{"compound": "bare Co(0001)", "system": "MoCl5 adsorbed on a full inhibitor layer of ethanol (bound by EtOH → C2H5O* + ½ H2; 5.4 per nm²), less one molecule per cell,, 1.47 nm² cell, gas at 10 Pa", "method": "transition-state theory on r2SCAN+rVV10", "remark": "not checked against measurements; the reference layer relaxed to a lower form; with estimated vibrations", "log10 of the equilibrium fractional coverage by the intact molecule, ignoring reactions (400 °C)": 0.0}
{"compound": "clean W(110) surface", "system": "reaction MoCp2H2 → MoH(C5H5)2* + H* (MoCp2H2 = bis(cyclopentadienyl)dihydridomolybdenum) at a full inhibitor layer of bis(dimethylamino)dimethylsilane (bound by SiMe2(NMe2)2 → SiC4H12N* + C2H6N*; 1.3 per nm²), 1.48 nm² supercell, gas pressure 10 Pa", "method": "transition-state theory on r2SCAN+rVV10", "remark": "not checked against measurements; from a constrained structure, not a true saddle; the inhibitors move aside, over an unknown barrier; the top may be a constrained point on the way into the layer; with estimated vibrations", "log10 of the rate constant of the reaction from the adsorbed state in s⁻¹ (250 °C)": -5.3}